{"compound": "Si", "space_group": "Fd-3m", "system": "ordered alloy with S on 1 of 16 Si sites, neutral Si15S cell of symmetry R3m", "method": "r²SCAN", "remark": "a metastable form, as the cell has a lower one with no load; good to about 1 Å³", "volume change per S atom (from the pure host) [Å³]": -0.8}